We ran ωB97M-V/C-PCM//B3LYP-D4 on aqueous Si–N bond cleavage by HF and H3O⁺ at a Si(OH)-NH corner site of the Si4(NH)6 cage model of silicon nitride (other corners H-terminated) (3 additional explicit water molecules, 1 M preassociated etchant, alternative associative pathway, not the lowest path found) (remark: this method missed its lab check; ωB97M-V's Si-N barriers are far below those from measured etch rates) and found that its maximum Gibbs energy rise from the reactants or any minimum to a later transition state at 25 °C is 18.0 kJ mol⁻¹.
When the oxidative attack of HO2⁻ on the Si–Si bond of the SiHF2–SiH3 cluster model of Si in water (3 additional explicit water molecules, 1 M etchant, stepwise oxidation, alternative to the lowest pathway found) is calculated with PBE0-D3(BJ)/SMD//B3LYP-D4 (remark: this method missed its lab check; rough, as a constrained structure stands in for a saddle), the maximum Gibbs energy rise from the reactants or any minimum to a later transition state at 25 °C is 76.2 kJ mol⁻¹.
We ran r2SCAN-D4/SMD//B3LYP-D4 on the aqueous cleavage of the Zn-O bond of Zn(OH)(H2O)2-OGa(OH)2(H2O) (a cluster model of an oxide of In, Ga, Zn or Sn, such as IGZO or ITO) by H2O2 (keeping its O-O bond) (3 further explicit waters, etchant at 1 mol/L, an alternative to the lowest path found, a path on which the metal first binds the new group) (remark: this method missed its lab check; the metal has fewer neighbors than in many solids, so may react far more easily than its film; the metal may hold too few waters; ωB97M-V's barriers on metals are below measured ones; forms with a further bridge, which can be much lower, were left out) and found that its maximum Gibbs energy rise from the reactants or any minimum to a later transition state at 25 °C is 16.1 kJ mol⁻¹.
We ran ωB97M-V/C-PCM//B3LYP-D4 on the aqueous cleavage of the Si-O bond of SiH(OSiH3)2-OSiH3 (a cluster model of hydrogen silsesquioxane) by acid hydrolysis with H3O⁺ (3 further explicit waters, etchant at 1 mol/L, an alternative to the lowest path found, associative path) (remark: this method missed its lab check; probably too high, as the hydronium must stay beside the bond) and found that its maximum Gibbs energy rise from the reactants or any minimum to a later transition state at 25 °C is 91.8 kJ mol⁻¹.